DFT results

Formula; Symmetry; Case; Method; Remark; Result
CdZnS2; P3m1; uniaxially strained by +1.5% along [1-100]; WC; -; hole effective mass (harmonic mean over directions) 0.365 mₑ
YGaO3; R32; -; GGA-PBE; doubtful; hole effective mass (harmonic mean over directions) 2.057 mₑ
GeTiO4; P6_3; -; GGA-PBE; doubtful; hole effective mass (harmonic mean over directions) 2.839 mₑ
half-Heusler TaFeSb; F-43m; -; WC; -; "hole effective mass (harmonic mean over directions) 0.934 mₑ; modulus of rigidity (Hill average) 97.98 GPa; VRH Young's modulus 251.8 GPa; single-crystal elastic constant C11 359.2 GPa; single-crystal elastic constant C12 112.8 GPa"
InGa5N6; Cm; +2% uniaxial strain along [001]; DFT-LDA; -; "hole effective mass (harmonic mean over directions) 0.433 mₑ; strain energy Es 4.660 meV per atom; uniaxial stress (+ tensile, − compressive) 6.368 GPa"
ZnIn2O4; Pnma; +2.4% uniaxial strain along [100], other dimensions held; GGA-PBEsol; -; "hole effective mass (harmonic mean over directions) 1.589 mₑ; strain energy Es 5.236 meV per atom; uniaxial stress (+ tensile, − compressive) 5.853 GPa"
Al5P4Sb; I-4; -; GGA-PBEsol; -; hole effective mass (harmonic mean over directions) 0.329 mₑ
TaNb2VO10; P-4; (001) plane strained biaxially by -3.6%; GGA-PBE; -; hole effective mass (harmonic mean over directions) 1.865 mₑ
Ga3PAs2; Cmc21; on the lattice of Al3PAs2; r2SCAN meta-GGA; -; hole effective mass (harmonic mean over directions) 0.187 mₑ
marcasite RuP2; -; -; GGA-PBE; doubtful; hole effective mass (harmonic mean over directions) 0.331 mₑ
KRbY2Cd2As4; Cm; +3% (001) biaxial strain, out-of-plane dimension fixed; GGA-PBEsol; -; "hole effective mass (harmonic mean over directions) 0.345 mₑ; strain energy Es 13.69 meV per atom; mean in-plane normal stress in the tension-positive convention 2.687 GPa"
Al2B3N4P; Imm2; +2.25% shear strain between [001] and [100]; revTPSS; doubtful; hole effective mass (harmonic mean over directions) 0.403 mₑ
SnTiS4; P3m1; with the lattice vectors of SnGeS4; r2SCAN meta-GGA; -; hole effective mass (harmonic mean over directions) 0.278 mₑ
HfSnS2Se2; P3m1; (0001) plane strained biaxially by -3%; GLLB-SC; -; hole effective mass (harmonic mean over directions) 0.393 mₑ
InGa2AlO6; Cm; (001) plane strained biaxially by +1.6%; GGA-PBE; doubtful; hole effective mass (harmonic mean over directions) 0.860 mₑ
Pt4SeS7; -; free-standing 2D crystal; r2SCAN meta-GGA; -; hole effective mass (harmonic mean over directions) 0.744 mₑ
InScAl2N4; Pm; on the lattice of InGaAl2N4; mBJ; doubtful; hole effective mass (harmonic mean over directions) 1.905 mₑ
Hf2TiGeO8; P2; uniaxially strained by +1.5% along [001]; r2SCAN meta-GGA; doubtful; hole effective mass (harmonic mean over directions) 2.956 mₑ
Zr3HfO8; P-4m2; +2% biaxial strain in the (001) plane; GGA-PBEsol; doubtful; hole effective mass (harmonic mean over directions) 1.367 mₑ
MgGe3Zn2O6; P3m1; -; r2SCAN+rVV10; doubtful; hole effective mass (harmonic mean over directions) 0.991 mₑ
B5P3Sb2; R3m; -; DFT-LDA; -; hole effective mass (harmonic mean over directions) 0.281 mₑ
WMoSSe3; Pmn2_1; (010) plane strained biaxially by +1%; GFN1-xTB (tight binding); -; hole effective mass (harmonic mean over directions) 1.185 mₑ
HfGeTe4; Cmc2_1; +1.5% (010) biaxial strain, out-of-plane dimension fixed; PBE+D3(BJ); doubtful: the gap is so narrow that the bands may be inverted; hole effective mass (harmonic mean over directions) 0.339 mₑ
HfTi3O8; Cm; (001) plane strained biaxially by -2.4%; WC; -; hole effective mass (harmonic mean over directions) 3.073 mₑ